Simulation summary

Task: estimate the PET-OMat-S (machine-learned potential) result for a neutral Ru antisite on the Ni site in RuNi4Al5 in P4/m, #83 (supercell size: 30 atoms, reference: pure elements).
Answer: formation energy -0.07 eV

Q: What does r²SCAN give for a neutral Sr antisite on the Pb site in SrYPb6 in Fm-3m, #225 (supercell size: 32 atoms, reference: pure elements)?
A: The formation energy is -0.34 eV.

Task: estimate the PBEsol result for a neutral Zn-on-Rh antisite in MgRh4Zn2Ge in P4/mmm (32-atom cell, from the pure elements).
Answer: formation energy 0.79 eV

Task: estimate the SevenNet-l3i5 (machine-learned potential) result for a neutral Zn vacancy (next to 2 Ta and 10 Zn) in TaZn7 in Fm-3m (32-atom cell, Ta-rich).
Answer: formation energy 0.13 eV